Computed values

Compound	Symmetry	System	Theory	Remark	Formation energy [eV/atom]	observed
GaSb-I	-	-	PET-OMat-S+D3(BJ) (machine-learned potential)	-	-0.09	formation enthalpy = -44 kJ/mol (zincblende, 298 K)
NbW7C8	Fm-3m	-	PET-OMat-S (machine-learned potential)	-	0.17	-
monoclinic NbO4Y	P2/c	-	DFT-PBE	doubtful: it includes the strain energy of another functional's geometry	-3.21	-
rhombohedral C7Si6Sn	R3m	-	MACE-MPA-0 (machine-learned potential)	-	-0.06	-
Bi6S5Se3Te	-	2D slab	r²SCAN+D3(BJ)	doubtful: it includes the strain energy of another functional's geometry	-0.40	-
monoclinic Al2GaIn2P5	Cm	-	DFT-PBE	-	-0.41	-
MgSe4Y2 spinel	-	-	DFT-PBE	-	-1.73	-
monoclinic Mg2SSeTe2Zn2	Pm	-	DFT-PBEsol	-	-0.77	-
VW2Si6	C2/m	-	DFT-PBE	-	-0.38	-
monoclinic Co6Ge3Ni2Si	Pm	-	SCAN	doubtful: it includes the strain energy of another functional's geometry	-0.23	-
Pt5Cu3Al2	C2/m	-	DFT (LDA)	doubtful: it includes the strain energy of another functional's geometry	-0.44	-
1T-PtSe2	P-3m1	-	vdW-DF-C09	-	-0.30	-
rhombohedral BiS3Sb	R3m	2D slab, 1 layer	DFT (LDA)	doubtful: it includes the strain energy of another functional's geometry	-0.34	-
GeSc2SeTe2S	Imm2	-	DFT-PBEsol	-	-1.01	-
rhombohedral Fe3Th	R-3m	-	DFT (r2SCAN)	doubtful: it includes the strain energy of another functional's geometry	0.08	-
triclinic B4Rb4S3Se9	P1	-	DFT (r2SCAN)	-	-0.72	-